{"formula": "Ta3Rh5", "sg": "Amm2", "xc": "r2SCAN", "ρ [g/cc]": 14.51, "mean NN distance [Å]": 2.687, "length of lattice vector a [Å]": 4.493, "unit cell dimension b [Å]": 5.607, "c lattice constant [Å]": 9.605, "Ta-site bond length averaged over the 12 nearest neighbours [Å]": 2.788}
{"formula": "YInSc2Te2", "sg": "P4mm", "xc": "vdW-DF2", "density of states within about 0.4 eV of the Fermi energy [states/eV per atom]": 0.981}
{"formula": "CdSrAsI", "sg": "R3̄m, rhombohedral", "case": "biaxially strained by +2% in the (0001) plane", "xc": "r2SCAN+D3(BJ)", "volume [A^3/atom]": 33.1}
{"formula": "GeSi₆C₇", "sg": "I4̄m2, tetragonal", "xc": "mBJ", "calculated smallest direct gap [eV]": 2.395}
{"formula": "Al₂Sr₃S₆", "sg": "I4/mmm, tetragonal", "xc": "r2SCAN", "heat of formation [eV/atom]": -1.85}
{"formula": "GaAlTe₅", "sg": "I4̄, tetragonal", "xc": "PET-OMAD-S (machine-learned potential)", "polycrystalline shear wave velocity [km s⁻¹]": 1.910, "θ_D from the mean sound velocity [K]": 200.3}
{"formula": "PdWHf₂", "sg": "P4/mmm, tetragonal", "case": "uniaxial strain ∥ [110]: +4.5%, transverse dimensions constant", "xc": "r2SCAN", "calculated band-gap energy [eV]": 0.00}
{"formula": "Ag₂BeGeTe₃Se", "sg": "P1, triclinic", "case": "biaxially strained by +1.5% in the (001) plane", "xc": "PET-OMAD-S (machine-learned potential)", "remark": "without LO-TO splitting", "highest-frequency Γ mode without LO–TO splitting [cm-1]": 464}
{"formula": "CaPdAlSi2", "sg": "I-4m2", "case": "+1.2% biaxial strain in the (100) plane", "xc": "HSE06", "calculated band-gap energy [eV]": 0.00}
{"formula": "AlFeLa₂O₆", "sg": "I4/m, tetragonal", "case": "biaxially strained by +1.5% in the (001) plane", "xc": "PBEsol", "remark": "not the ground state; doubtful: two programs disagree under PBEsol", "net magnetization [Bohr magnetons per atom]": 0.50}
{"formula": "Rb₂SeI₆", "sg": "Fm3̄m, cubic", "xc": "HSE06", "heat of formation [eV/atom]": -0.79}
{"formula": "AuRaSeF", "sg": "P4/nmm, tetragonal", "xc": "LDA", "heat of formation [eV/atom]": -1.94}
{"formula": "Mn3Pt2", "sg": "P4/mmm", "xc": "LDA", "remark": "not the ground state; doubtful", "density of states within about 0.2 eV of the Fermi energy [states/eV per atom]": 1.109, "spin polarization near the Fermi level [%]": 16.63, "highest spin moment of any atom [Bohr magnetons]": 3.453}
{"formula": "ordered BeZn₁.₅Cd₀.₅SeTe₂", "sg": "C2, monoclinic", "xc": "r2SCAN", "remark": "without LO-TO splitting", "highest-frequency Γ mode without LO–TO splitting [cm-1]": 458}
{"formula": "ordered Ba₁.₅Sr₀.₅HfSe₄", "sg": "C2, monoclinic", "xc": "PBEsol", "Voigt–Reuss–Hill shear modulus [GPa]": 11.19, "polycrystalline Young's modulus (Hill) [GPa]": 29.61, "highest Gamma-point phonon wavenumber of the calculated cell [cm-1]": 245.3, "Poisson's ratio (Voigt–Reuss–Hill average)": 0.323, "isotropic aggregate V_P [km s⁻¹]": 2.799, "polycrystalline shear wave velocity [km s⁻¹]": 1.431}
{"formula": "MgTa2Ti", "sg": "P4/mmm", "xc": "r2SCAN", "heat of formation [eV/atom]": 0.19}